Compound	Space group	Functional	Optical reflectivity R at 450 nm [%]	Optical reflectivity R at 550 nm [%]	Optical reflectivity R at 633 nm [%]	Optical reflectivity R at 650 nm [%]
HfPd12Al3	P4/mmm	r2SCAN	61	63	61	60
Sr2Ni5Sn4	C2/m	r2SCAN	38	47	53	54